We ran HSE06 on the lithium–calcium complex (Li_Ga–Ca_Ga) in beta-gallium(III) oxide (charge -2, spin 1/2, on the Ga site with 4 O at a mean 1.84 Å and the Ga site with 6 O at a mean 2.00 Å, about C1 symmetry, nucleus: O with 2 Ga at 1.78 to 1.84 Å and 1 Li at 1.84 Å, 2.66 Å from the atom with the most spin) and found that its principal ¹⁷O hyperfine value (smallest in size) is -2.53 MHz, its principal ¹⁷O hyperfine value (middle in size) is -2.60 MHz, its principal ¹⁷O hyperfine value (largest in size) is -29.3 MHz and its core-polarization part of the isotropic ¹⁷O hyperfine coupling is 7.27 MHz.

We ran HSE06 on silicon-site technetium in alpha-quartz silica (charge 0, spin 1/2, about C2 symmetry, nucleus: O with 2 Si at 1.61 to 1.62 Å, 3.44 Å from the atom with the most spin, mean of 2 alike) (remark: the ground state is unsure) and found that its principal ¹⁷O hyperfine value (smallest in size) is 0.04 MHz, its principal ¹⁷O hyperfine value (middle in size) is -0.10 MHz, its principal ¹⁷O hyperfine value (largest in size) is -0.84 MHz and its core-polarization part of the isotropic ¹⁷O hyperfine coupling is 0.04 MHz.

We ran HSE06 on hafnium-site tungsten in HfZrO₄ (HZO) (space group #7) (polar orthorhombic phase, Hf and Zr in alternate (001) planes, charge -1, spin 3/2, about C1 symmetry, nucleus: O with 2 Zr at 2.11 to 2.24 Å, 1 W at 2.21 Å and 1 Hf at 2.24 Å, 2.21 Å from the atom with the most spin) and found that its principal ¹⁷O hyperfine value (smallest in size) is -1.02 MHz, its principal ¹⁷O hyperfine value (middle in size) is -4.50 MHz, its principal ¹⁷O hyperfine value (largest in size) is -6.13 MHz and its core-polarization part of the isotropic ¹⁷O hyperfine coupling is 1.03 MHz.

When Ti on Mg's site in MgO (space group Fm-3m) (charge +1, spin 1/2, about D4h symmetry, nucleus: O with 6 Mg at 2.08 to 2.11 Å, 4.7 Å from the atom with the most spin, mean of 8 alike) is calculated with HSE06, the principal ¹⁷O hyperfine value (smallest in size) is -0.25 MHz, the principal ¹⁷O hyperfine value (middle in size) is -0.26 MHz, the principal ¹⁷O hyperfine value (largest in size) is -0.76 MHz and the core-polarization part of the isotropic ¹⁷O hyperfine coupling is 0.05 MHz.

We ran HSE06 on S on O's site in alpha-Al2O3 (space group R-3c) (charge +1, spin 1/2, about C2 symmetry, nucleus: O with 4 Al at 1.87 to 2.00 Å, 2.67 Å from the atom with the most spin, mean of 2 alike) (remark: this charge is never the stable one) and found that its principal ¹⁷O hyperfine value (smallest in size) is -0.95 MHz, its principal ¹⁷O hyperfine value (middle in size) is -1.02 MHz, its principal ¹⁷O hyperfine value (largest in size) is -21.8 MHz and its core-polarization part of the isotropic ¹⁷O hyperfine coupling is 5.52 MHz.

We ran HSE06 on a silicon–oxygen divacancy (Va_Si–Va_O) in zircon-type ZrSiO₄ (charge -3, spin 1/2, about Cs symmetry, nucleus: O with 1 Si at 1.60 Å and 2 Zr at 2.12 to 2.26 Å, 5.82 Å from the atom with the most spin) and found that its principal ¹⁷O hyperfine value (smallest in size) is -8.07 MHz, its principal ¹⁷O hyperfine value (middle in size) is -8.28 MHz, its principal ¹⁷O hyperfine value (largest in size) is -10.6 MHz and its core-polarization part of the isotropic ¹⁷O hyperfine coupling is 0.36 MHz.

We ran HSE06 on Sn on Hf's site next to Sn on Hf's site in monoclinic HfO2 (space group P21/c) (charge -1, spin 1/2, about C1 symmetry, nucleus: O with 3 Hf at 2.12 to 2.20 Å and 1 Sn at 2.36 Å, 2.36 Å from the atom with the most spin) (remark: this charge is never the stable one) and found that its principal ¹⁷O hyperfine value (smallest in size) is -48.1 MHz, its principal ¹⁷O hyperfine value (middle in size) is -48.3 MHz, its principal ¹⁷O hyperfine value (largest in size) is -74.6 MHz and its core-polarization part of the isotropic ¹⁷O hyperfine coupling is 6.38 MHz.

When the germanium–germanium complex (Ge_Y–Ge_Y) in cubic yttria (space group #206) (charge -1, spin 1/2, on the Y site with 6 O at a mean 2.28 Å and the Y site with 6 O at a mean 2.28 Å, about C1 symmetry, nucleus: O with 3 Y at 2.15 to 2.24 Å, 2.86 Å from the atom with the most spin) is calculated with HSE06 (remark: this charge is never the stable one), the principal ¹⁷O hyperfine value (smallest in size) is -42.1 MHz, the principal ¹⁷O hyperfine value (middle in size) is -42.3 MHz, the principal ¹⁷O hyperfine value (largest in size) is -83.1 MHz and the core-polarization part of the isotropic ¹⁷O hyperfine coupling is 10.8 MHz.

When the nitrogen–gallium complex (N_O–Ga_Zn) in ZnO (zinc oxide) (charge +1, spin 1/2, about Cs symmetry, nucleus: O with 1 Ga at 1.88 Å and 3 Zn at 2.02 to 2.04 Å, 3.03 Å from the atom with the most spin) is calculated with HSE06, the principal ¹⁷O hyperfine value (smallest in size) is 0.83 MHz, the principal ¹⁷O hyperfine value (middle in size) is 0.89 MHz, the principal ¹⁷O hyperfine value (largest in size) is -7.46 MHz and the core-polarization part of the isotropic ¹⁷O hyperfine coupling is 2.12 MHz.

When titanium-site rhodium in rutile (titanium dioxide) (charge +2, spin 3/2, about C2 symmetry, nucleus: O with 1 Rh at 1.97 Å and 2 Ti at 1.97 to 1.98 Å, 1.97 Å from the atom with the most spin, mean of 2 alike) is calculated with HSE06 (remark: the ground state is unsure), the principal ¹⁷O hyperfine value (smallest in size) is 0.03 MHz, the principal ¹⁷O hyperfine value (middle in size) is 2.25 MHz, the principal ¹⁷O hyperfine value (largest in size) is -3.39 MHz and the core-polarization part of the isotropic ¹⁷O hyperfine coupling is 0.93 MHz.

We ran HSE06 on the vacancy–titanium complex (Va_Si–Ti_Hf) in hafnon (hafnium silicate) (charge -3, spin 1/2, about Cs symmetry, nucleus: O with 2 Hf at 2.05 to 2.12 Å and 1 O at 2.21 Å, with the most spin) and found that its principal ¹⁷O hyperfine value (smallest in size) is 64.4 MHz, its principal ¹⁷O hyperfine value (middle in size) is 66.7 MHz, its principal ¹⁷O hyperfine value (largest in size) is -326 MHz and its core-polarization part of the isotropic ¹⁷O hyperfine coupling is 112 MHz.

When the nitrogen–hafnium complex (N_O–Hf_Ge) in α-quartz germania (charge +1, spin 1, about C1 symmetry, nucleus: O with 1 Ge at 1.73 Å and 1 Hf at 1.90 Å, 2.88 Å from the atom with the most spin) is calculated with HSE06, the principal ¹⁷O hyperfine value (smallest in size) is 0.03 MHz, the principal ¹⁷O hyperfine value (middle in size) is 0.54 MHz, the principal ¹⁷O hyperfine value (largest in size) is -3.85 MHz and the core-polarization part of the isotropic ¹⁷O hyperfine coupling is 1.10 MHz.

We ran HSE06 on the niobium–germanium complex (Nb_Zr–Ge_Zr) in m-zirconium dioxide (charge 0, spin 1/2, about C1 symmetry, nucleus: O with 1 Ge at 1.84 Å and 2 Zr at 2.07 to 2.17 Å, 1.84 Å from the atom with the most spin) (remark: this charge is never the stable one) and found that its principal ¹⁷O hyperfine value (smallest in size) is -38.5 MHz, its principal ¹⁷O hyperfine value (middle in size) is -38.6 MHz, its principal ¹⁷O hyperfine value (largest in size) is -79.6 MHz and its core-polarization part of the isotropic ¹⁷O hyperfine coupling is 10.6 MHz.

When titanium-site rhodium in tetragonal STO (space group #140) (charge +1, spin 1, about C1 symmetry, nucleus: O with 1 Rh at 1.86 Å, 1 Ti at 2.14 Å and 2 Sr at 2.68 to 2.75 Å, 1.86 Å from the atom with the most spin) is calculated with HSE06 (remark: some of the distortion may be the host's own), the principal ¹⁷O hyperfine value (smallest in size) is 14.1 MHz, the principal ¹⁷O hyperfine value (middle in size) is -24.2 MHz, the principal ¹⁷O hyperfine value (largest in size) is -24.8 MHz and the core-polarization part of the isotropic ¹⁷O hyperfine coupling is 21.2 MHz.

When the boron–aluminum complex (B_Si–Al_Si) in sinoite (disilicon dinitride oxide) (charge -1, spin 1/2, about C1 symmetry, nucleus: O with 2 Si at 1.62 to 1.63 Å, 2.72 Å from the atom with the most spin) is calculated with HSE06, the principal ¹⁷O hyperfine value (smallest in size) is 1.58 MHz, the principal ¹⁷O hyperfine value (middle in size) is 1.75 MHz, the principal ¹⁷O hyperfine value (largest in size) is -9.02 MHz and the core-polarization part of the isotropic ¹⁷O hyperfine coupling is 2.71 MHz.

We ran HSE06 on tin-site tungsten in rutile tin dioxide (space group #136) (charge +1, spin 1/2, about D2h symmetry, nucleus: O with 3 Sn at 2.06 to 2.08 Å, 3.8 Å from the atom with the most spin, mean of 4 alike) (remark: sensitive to the k-mesh) and found that its principal ¹⁷O hyperfine value (smallest in size) is -6.11 MHz, its principal ¹⁷O hyperfine value (middle in size) is -6.41 MHz, its principal ¹⁷O hyperfine value (largest in size) is -9.89 MHz and its core-polarization part of the isotropic ¹⁷O hyperfine coupling is 0.86 MHz.